r²SCAN on r²SCAN+rVV10 geometries predicts that a C atom (bonded to 3 H and C) of intact adsorbed Pt(MeCp)Me3 on pristine RuAl (110) facet (at a coverage of 1.00/nm²) (remark: partly dissociated, with a bond stretched by over 18%; at best metastable, as a reacted form is lower) has a Q_Bader of C (ground state) of -0.03 e, a Q_Bader of C (final state, incl. core-hole charge) of -1.11 e and a Bader electron gain ΔN of the adsorbate in response to core ionization (overestimates the transferred charge) of 0.64.
r²SCAN on r²SCAN+rVV10 geometries predicts that a C atom (bonded to H and 2 C) of intact adsorbed acetylacetone (enol) on clean monoclinic HfO2(001) surface (at a coverage of 0.95/nm²) (remark: the surface is metastable, as it has a lower form; at best metastable, as a reacted form is lower; a bond of the surface opens) has a Q_Bader of C (ground state) of 0.12 e, a Q_Bader of C (final state, incl. core-hole charge) of -1.24 e and a Bader electron gain ΔN of the adsorbate in response to core ionization (overestimates the transferred charge) of 0.21.
r²SCAN on r²SCAN+rVV10 geometries predicts that a C atom (in CH3Al; bonded to 3 H and Al) of reacted AlMe3 (split into CH3Al (on O) and 2 × CH3 (on Al)) on clean α-Al2O3(0001) (at a coverage of 0.73/nm²) (remark: other products may be lower) has a Q_Bader of C (ground state) of -0.77 e, a Q_Bader of C (final state, incl. core-hole charge) of -1.39 e and a Bader electron gain ΔN of the adsorbate in response to core ionization (overestimates the transferred charge) of 0.12.
r²SCAN on r²SCAN+rVV10 geometries predicts that a C atom (bonded to 3 H and C; one of 2 alike) of intact adsorbed 3-hexyne on pristine TiN (100) facet (at a coverage of 0.86/nm²) (remark: a bond of the surface opens) has a Q_Bader of C (ground state) of 0.10 e and a full span of initial-state C 1s XPS shifts within the set of like atoms (highest − lowest) of 0.06 eV.
r²SCAN on r²SCAN+rVV10 geometries gives a C atom (in CH3In; bonded to 3 H and In) of reacted InMe3 (split into CH3In (on Ir) and 2 × CH3 (on Ir)) on Ir(111), with a quarter layer of O in fcc hollows (2×2) (coverage 0.98 per nm²) (remark: other products may be lower) a Q_Bader of C (ground state) of -0.43 e, a Q_Bader of C (final state, incl. core-hole charge) of -1.20 e and a Bader electron gain ΔN of the adsorbate in response to core ionization (overestimates the transferred charge) of 0.80.
DFT (r2SCAN) predicts that a C vacancy (V_{C}) in 4H-SiC (4H polytype, charge -2, on the C site with 4 Si at 1.89 Å, atom: C with 4 Si at 1.85 to 2.14 Å, 3.0 Å from the defect) (remark: the vacancy's electrons may be shared out unevenly) has a QTAIM atomic charge of C in the ground state of -2.64 e and a change in C Bader charge relative to the perfect crystal of 0.09 e.
DFT (r2SCAN) predicts that an added C atom (bonded to 3 Ti at 2.08 to 2.21 Å and 2 Hf at 2.12 to 2.24 Å; 1.4 Å outside the electrode's outer plane that the polarization points towards) at C on O's site (1.4 Å outside the electrode's outer plane that the polarization points towards) in a stack of TiN(111)/orthorhombic Hf0.5Zr0.5O2/TiN(111) stack with 5.6 additional O atoms per nm² (remark: one small model of the interface; the oxide has a head-to-head domain wall) has a topological (Bader) charge of C in the ground state of -2.01 e.
r²SCAN on r²SCAN+rVV10 geometries predicts that a C atom (bonded to 3 H and O; one of 3 alike) of gaseous (cyclopentadienyl)trimethoxotitanium (TiCp(OMe)3) (molecule in isolation) has a Q_Bader of C (ground state) of 0.56 e, a Q_Bader of C (final state, incl. core-hole charge) of -0.50 e and a full span of initial-state C 1s XPS shifts within the set of like atoms (highest − lowest) of 0.18 eV.
r²SCAN on r²SCAN+rVV10 geometries gives a C atom (bonded to O and Co, and to O of the surface) of intact adsorbed CoCp(CO)2 on bare amorphous InGaZnO4 substrate (at a coverage of 0.86/nm²) (remark: one small patch, and a learned potential made the glass; a bond of the surface opens; less sure, as electrons probably drifted into a level that the hole pulls down) a Q_Bader of C (final state, incl. core-hole charge) of 0.40 e and a Bader electron gain ΔN of the adsorbate in response to core ionization (overestimates the transferred charge) of 0.84.
r²SCAN on r²SCAN+rVV10 geometries predicts that a C atom (in C2H5; bonded to 2 H and C, and to 3 Co of the surface) of reacted GaEt3 (split into C4H10Ga (on Co) and C2H5 (on Co)) on bare Co(0001) (coverage 1.19 per nm²) (remark: other products may be lower) has a Q_Bader of C (ground state) of -0.41 e, a Q_Bader of C (final state, incl. core-hole charge) of -1.16 e and a Bader electron gain ΔN of the adsorbate in response to core ionization (overestimates the transferred charge) of 0.70.
DFT (r2SCAN) predicts that O-site C (C_{O}) in monoclinic ZrO2 (charge -2, on the O site with 4 Zr at 2.15 to 2.27 Å, atom: C with 4 Zr at 2.12 to 2.17 Å and 3 O at 2.64 to 2.73 Å, part of the defect) has a QTAIM atomic charge of C in the ground state of -1.78 e.
r²SCAN on r²SCAN+rVV10 geometries predicts that a surface C atom (bonded to 3 H, and to C of the adsorbate; 2.2 Å above the adsorbate-free surface's top heavy atom) beside reacted hexafluorobutadiene (split into C5H3F5 (with CH3 from the slab, with no bond to the surface) and F (on Si)) on CH3-functionalized a-SiO2 with 4.1 Si-CH3 sites per nm² (at a coverage of 0.69/nm²) (remark: one small patch, and a learned potential made the glass; other products may be lower) has a Q_Bader of C (ground state) of 0.10 e and a Q_Bader of C (final state, incl. core-hole charge) of -1.09 e.
r²SCAN on r²SCAN+rVV10 geometries gives a C atom (in C6H15O3Si; bonded to 3 H and C; one of 3 alike) of reacted Si(OEt)4 (split into C6H15O3Si (on Mo and O) and C2H5O (on Mo)) on O-covered Mo(110) (0.50 ML, threefold sites, 2×1) (at a coverage of 0.89/nm²) (remark: other products may be lower) a Q_Bader of C (ground state) of 0.01 e and a full span of initial-state C 1s XPS shifts within the set of like atoms (highest − lowest) of 0.34 eV.
r²SCAN on r²SCAN+rVV10 geometries predicts that a C atom (in C3H9Si; bonded to 3 H and Si; one of 3 alike) of the adsorbed product of the step SiMe3(NMe2) → SiMe3* + NMe2* on Ru(0001) (clean surface) (at a coverage of 0.99/nm²) (remark: the product may have lower forms) has a Q_Bader of C (ground state) of -0.72 e, a Q_Bader of C (final state, incl. core-hole charge) of -1.39 e and a Bader electron gain ΔN of the adsorbate in response to core ionization (overestimates the transferred charge) of 0.58.
r²SCAN on r²SCAN+rVV10 geometries predicts that a C atom (in C2H4O2; bonded to 3 H and C) of reacted acetic acid (inserted into a surface Si-Si bond) on Si(100)-(2×1), with one H on each dimer atom (coverage 0.85 per nm²) (remark: other products may be lower) has a Q_Bader of C (ground state) of 0.00 e, a Q_Bader of C (final state, incl. core-hole charge) of -1.09 e and a Bader electron gain ΔN of the adsorbate in response to core ionization (overestimates the transferred charge) of 0.22.
r²SCAN on r²SCAN+rVV10 geometries gives a C atom (in C6H16NSi; bonded to H, N and 2 C; one of 2 alike) of reacted SiH3(NiPr2) (split into C6H16NSi (on Cu) and H (on Cu)) on Cu(111) (clean surface) (at a coverage of 1.14/nm²) (remark: other products may be lower) a Q_Bader of C (ground state) of 0.42 e.